First-principles data

PBEsol+D3 gives GeSeTe [I2₁2₁2₁] (remark: doubtful: it relaxed to a cell whose proportions differ from the given one's by over 8%) a volume per atom of 29 Å³ per atom.